- Fe4Cs7F15 in P2_1/c: r2SCAN+U shifted to the HSE06 gap onset of direct absorption at 1 per μm 3.77 eV, calculated onset above band gap 0.34 eV, onset of direct absorption at 10 per μm 7.72 eV, direct absorption at 589 nm 0.00 per μm, efficiency of an ideal solar cell 0.5 μm thick by direct absorption 0.2 %
- Be2CeLiH8 in P-3: r2SCAN shifted to the HSE06 gap onset of direct absorption at 1 per μm 3.39 eV, calculated onset above band gap 0.00 eV, onset of direct absorption at 10 per μm 5.91 eV, direct absorption at 589 nm 0.00 per μm, efficiency of an ideal solar cell 0.5 μm thick by direct absorption 0.9 %
- TlPbYBr6 in P-31c: r2SCAN+rVV10 shifted to the HSE06 gap onset of direct absorption at 1 per μm 4.40 eV, calculated onset above band gap 0.08 eV, onset of direct absorption at 10 per μm 4.71 eV, direct absorption at 589 nm 0.00 per μm, efficiency of an ideal solar cell 0.5 μm thick by direct absorption 0.0 %
- Nb4Ti2Ba7O21 in R-3m: r2SCAN shifted to the HSE06 gap onset of direct absorption at 1 per μm 4.42 eV, calculated onset above band gap 0.39 eV, onset of direct absorption at 10 per μm 4.83 eV, direct absorption at 589 nm 0.00 per μm, efficiency of an ideal solar cell 0.5 μm thick by direct absorption 0.0 %
- LiSO3Br in C2/m: r2SCAN+rVV10 shifted to the HSE06 gap onset of direct absorption at 1 per μm 5.63 eV, calculated onset above band gap 0.67 eV, onset of direct absorption at 10 per μm 6.39 eV, direct absorption at 589 nm 0.00 per μm, efficiency of an ideal solar cell 0.5 μm thick by direct absorption 0.0 %
- CaZnOS in Pnma: r2SCAN shifted to the HSE06 gap onset of direct absorption at 1 per μm 4.02 eV, calculated onset above band gap 0.08 eV, onset of direct absorption at 10 per μm 5.01 eV, direct absorption at 589 nm 0.00 per μm, efficiency of an ideal solar cell 0.5 μm thick by direct absorption 0.0 %
- MoNaO3F in P2_1/m: r2SCAN shifted to the HSE06 gap onset of direct absorption at 1 per μm 4.84 eV, calculated onset above band gap 0.05 eV, onset of direct absorption at 10 per μm 4.92 eV, direct absorption at 589 nm 0.00 per μm, efficiency of an ideal solar cell 0.5 μm thick by direct absorption 0.0 %
- Ti2ZrPb3O9 in Cm: r2SCAN shifted to the HSE06 gap onset of direct absorption at 1 per μm 4.15 eV, calculated onset above band gap 0.77 eV, onset of direct absorption at 10 per μm 4.60 eV, direct absorption at 589 nm 0.00 per μm, efficiency of an ideal solar cell 0.5 μm thick by direct absorption 0.0 %
- Bi2WO6 (bismuth tungsten oxide) in C2/m: r2SCAN shifted to the HSE06 gap onset of direct absorption at 1 per μm 3.62 eV, calculated onset above band gap 0.42 eV, onset of direct absorption at 10 per μm 4.11 eV, direct absorption at 589 nm 0.00 per μm, efficiency of an ideal solar cell 0.5 μm thick by direct absorption 1.1 %
- Nb2Mn3ZnO9 in P3c1: r2SCAN+U shifted to the HSE06 gap onset of direct absorption at 1 per μm 3.45 eV, calculated onset above band gap 0.21 eV, onset of direct absorption at 10 per μm 4.08 eV, direct absorption at 589 nm 0.00 per μm, efficiency of an ideal solar cell 0.5 μm thick by direct absorption 1.5 %
- C8H3B2Br4MnO3 in P-1: r2SCAN+rVV10 shifted to the HSE06 gap onset of direct absorption at 1 per μm 3.93 eV, calculated onset above band gap 0.04 eV, onset of direct absorption at 10 per μm 3.98 eV, direct absorption at 589 nm 0.00 per μm, efficiency of an ideal solar cell 0.5 μm thick by direct absorption 0.1 %
- C14H8Br2F2O2 in P2_1/c: r2SCAN+rVV10 shifted to the HSE06 gap onset of direct absorption at 1 per μm 4.88 eV, calculated onset above band gap 0.00 eV, onset of direct absorption at 10 per μm 5.06 eV, direct absorption at 589 nm 0.00 per μm, efficiency of an ideal solar cell 0.5 μm thick by direct absorption 0.0 %
- tetragonal NH4I: r2SCAN+rVV10 shifted to the HSE06 gap onset of direct absorption at 1 per μm 4.90 eV, calculated onset above band gap 0.20 eV, onset of direct absorption at 10 per μm 5.57 eV, direct absorption at 589 nm 0.00 per μm, efficiency of an ideal solar cell 0.5 μm thick by direct absorption 0.0 %
- Y2OSeF2 in P6_3/m: r2SCAN shifted to the HSE06 gap onset of direct absorption at 1 per μm 4.16 eV, calculated onset above band gap 0.30 eV, onset of direct absorption at 10 per μm 4.31 eV, direct absorption at 589 nm 0.00 per μm, efficiency of an ideal solar cell 0.5 μm thick by direct absorption 0.0 %
- SiO2 (silicon(IV) oxide) in Pna2_1: r2SCAN shifted to the HSE06 gap onset of direct absorption at 1 per μm 9.16 eV, calculated onset above band gap 1.54 eV, onset of direct absorption at 10 per μm 9.56 eV, direct absorption at 589 nm 0.00 per μm, efficiency of an ideal solar cell 0.5 μm thick by direct absorption 0.0 %
- NaLaP4O12 in P21/c: r2SCAN shifted to the HSE06 gap onset of direct absorption at 1 per μm 7.75 eV, calculated onset above band gap 0.03 eV, onset of direct absorption at 10 per μm 7.89 eV, direct absorption at 589 nm 0.00 per μm, efficiency of an ideal solar cell 0.5 μm thick by direct absorption 0.0 %